Computed values

- hafnium tin platinum sulfide (HfSnPtS<sub>6</sub>) (space group #149): r2SCAN+rVV10 (remark: doubtful) mean electron mass 1.01 m_e